First-principles data

Q: What does PW6B95-D3(BJ)//ωB97X-D3(BJ) give for the exit-channel complex of the gas-phase Al(CH3)3 + NH2 → Al(CH2)(CH3)2 + NH3 abstraction (multiplicity: doublet) (remark: not checked against measurements)?
A: The enthalpy relative to the separated reactants at 298 K is -126.4 kJ mol⁻¹.

Task: estimate the transition-state theory with Eckart tunneling on PW6B95-D3(BJ)//ωB97X-D3(BJ) result for the homogeneous gas-phase ligand exchange Nb(N(CH3)2)5 + SiH2Cl2 → Nb(N(CH3)2)4Cl + SiH2ClN(CH3)2 (remark: not checked against measurements).
Answer: log₁₀ of the second-order rate constant (cm³ molecule⁻¹ s⁻¹) in the infinite-pressure limit at 100 °C -19.3, log₁₀ of the second-order rate constant (cm³ molecule⁻¹ s⁻¹) in the infinite-pressure limit at 200 °C -18.8, log₁₀ of the second-order rate constant (cm³ molecule⁻¹ s⁻¹) in the infinite-pressure limit at 300 °C -18.5 and log₁₀ of the second-order rate constant (cm³ molecule⁻¹ s⁻¹) in the infinite-pressure limit at 400 °C -18.2

Q: What does detailed balance with unit sticking on optB88-vdW//rev-vdW-DF2 give for SiHCl3 on the Si-terminated ZrSi2(021) surface (axes c < a < b) (remark: the same calculation in rev-vdW-DF2 missed its lab check on binding energies)?
A: The log10 of the desorption rate constant in s⁻¹ at 200 °C is 11.4, the log10 of the desorption rate constant in s⁻¹ at 300 °C is 12.1 and the log10 of the desorption rate constant in s⁻¹ at 400 °C is 12.6.

Task: estimate the r²SCAN+rVV10 result for Ba/Nb co-doped tetragonal Hf0.5Zr0.5O2 (P42/nmc) with 6.25% Ba and 12.5% Nb on the cation sites (cell and ions relaxed to zero stress, single Hf13Zr13Nb4Ba2O64 SQS cell) (remark: the tetragonal cell is distorted, and is tetragonal only on average; the cell is held, and may deform if free).
Answer: mean Born dynamical charge of Nb 6.10 e, mean Born dynamical charge of Hf 5.32 e, mean Born dynamical charge of Zr 5.38 e, mean Born dynamical charge of Ba 2.92 e and mean Born dynamical charge of O -2.65 e

Q: What does HSE06 give for a substitutional N impurity at the O site next to a substitutional Zr impurity at the Si site (N_O–Zr_Si) in quartz (silica) (space group #154) (charge +2, spin 1/2, about C1 symmetry, nucleus: Si with 4 O at 1.58 to 1.74 Å, 2.74 Å from the atom with the most spin)?
A: The Voronoi spin population of the atom is 0.003 electrons, the s contribution to the site's PAW-sphere spin magnetisation is -0.001 electrons, the net p-electron spin within the atom's projector augmented-wave sphere is -0.001 electrons and the Nd↑ − Nd↓ in the atom's PAW sphere is 0.002 electrons.

Q: What does ωB97M-V with measured sublimation enthalpies and rev-vdW-DF2's formation energy of the solid give for the reaction Ti(CH3CH(CH3)O)4(g) + 2 Al(CH3)3(g) → TiAl(s) + Al(CH3CH(CH3)O)(CH3)2(g) + 5/6 CH3CH2CH3(g) + 13/6 CH3CHCH2(g) + 1/3 CH3CCH(g) + 3 CO(g) + 6 H2(g) (remark: this method missed its lab check)?
A: The ΔH(298 K) of reaction is 8.38 eV.

Task: estimate the HSE06 result for a substitutional Ca impurity at the Ga site next to a substitutional Li impurity at the Ga site (Ca_Ga–Li_Ga) in beta-gallium oxide (space group #12) (lowest-energy structure taken separately for each charge) (remark: the supercell may bias an open shell's anisotropy; not checked against measurements).
Answer: ΔEf (q = -2, EF = E_VBM) at a hydrostatic volume change ΔV/V0 = -1.5% 217 meV, ΔEf (q = -2, EF = E_VBM) at a hydrostatic volume change ΔV/V0 = +1.5% -228 meV, ΔE_form (-2% biaxial strain, (001) plane, q = -2, EF at VBM) 500 meV, ΔE_form (+2% biaxial strain, (001) plane, q = -2, EF at VBM) -768 meV, change in defect formation energy at -1% strain under uniaxial stress along [100], charge state -2, Fermi level at the VBM 64 meV and change in defect formation energy at +1% strain under uniaxial stress along [100], charge state -2, Fermi level at the VBM -69 meV

Q: What does transition-state theory on RPBE with PBEsol's prefactor give for a single Cu atom adsorbed at a close-packed step of V(110) (remark: the same calculation in r2SCAN+rVV10 missed its lab check on barriers)?
A: The k_edge per path for hopping along the step foot (T = 25 °C) is 4.4e+08 s⁻¹, the k_edge per path for hopping along the step foot (T = 100 °C) is 2.5e+09 s⁻¹, the k_edge per path for hopping along the step foot (T = 250 °C) is 1.8e+10 s⁻¹ and the k_edge per path for hopping along the step foot (T = 400 °C) is 5.4e+10 s⁻¹.

Task: estimate the HSE06 result for interstitial Pt (Pt_i) in zinc blende ZnS (remark: a lower state may be missing; spin-orbit coupling matters here, and is left out; less sure for a partly filled d or f shell; a charge may not be stable; the host's gap may be too narrow; this method missed its lab check).
Answer: transition level ε(2+/1+) measured from the VBM 0.58 eV, transition level ε(2+/1+) measured down from the CBM 2.79 eV, transition level ε(1+/0) measured from the VBM 0.78 eV and transition level ε(1+/0) measured down from the CBM 2.60 eV

Task: estimate the HSE06 result for Hf on Al's site next to Ti on Al's site in wurtzite AlN (space group P63mc) (charge +1, spin 1/2, about Cs symmetry, nucleus: Al with 4 N at 1.88 to 1.93 Å, 2.99 Å from the atom with the most spin).
Answer: e²qQ/h of ²⁷Al 4.22 MHz, EFG asymmetry parameter η 0.58, Voronoi spin population of the atom 0.008 electrons, s contribution to the site's PAW-sphere spin magnetisation 0.002 electrons, net p-electron spin within the atom's projector augmented-wave sphere 0.001 electrons and Nd↑ − Nd↓ in the atom's PAW sphere 0.002 electrons

Task: estimate the optB88-vdW//rev-vdW-DF2 result for the reaction Rh(acac)3* → Rh(acac)2* + acac* on Rh(111) precovered with 1.3 acac per nm² (1.57 nm² cell, acac: acetylacetonate) (remark: the same calculation in rev-vdW-DF2 missed its lab check on clean surfaces' barriers; DFT didn't follow the whole path; further bonds break past the saddle).
Answer: activation energy from the adsorbed reactant 1.86 eV

Q: What does r²SCAN give for an O atom (bonded to 2 In and 1 Ga at 1.85 to 2.12 Å) in amorphous In-Ga-Zn oxide (In:Ga:Zn = 2:3:1) (defect-free, quenched sample 4) (remark: such values missed their lab check; a learned potential made the glass)?
A: The oxygen-17 quadrupolar coupling C_Q is 4.50 MHz and the EFG asymmetry parameter η is 0.06.